amorphous HfO2 with 6.7 OH/nm², reaction [C6H4FN]H* + Hf(NMe2)4 → [C6H4FN]Hf(NMe2)3* + HNMe2 (Hf(NMe2)4 = tetrakis(dimethylamido)hafnium) at a full inhibitor layer of FC6H4NH2 (bound by FC6H4NH2 + OH* → C6H5NF* + H2O; 3.3 per nm²), less one molecule per cell,, 1.19 nm² slab cell, gas phase at 10 Pa by transition-state theory on rev-vdW-DF2//r2SCAN+rVV10 (remark: not checked against measurements; one patch of a glass that a learned potential made; with estimated vibrations) → log10 of the rate constant of the reaction from the adsorbed state in s⁻¹ (250 °C) 1.2